DFT results

formula, symmetry, system, method, vibrational energy ħω of P in the fixed host (lowest of three modes) [meV], vibrational energy ħω of P in the fixed host (middle of three modes) [meV], vibrational energy ħω of P in the fixed host (highest of three modes) [meV]
SiTi, Pnma, "P bound to the Ti vacancy, P with 2 Si and 6 Ti neighbors, one Si having left its site to become an antisite on the Ti sublattice", r2SCAN meta-GGA, 37, 37, 39
CW, P-6m2, "P bound to the W vacancy, P adjacent to 3 C and 1 W", r2SCAN meta-GGA, 26, 26, 45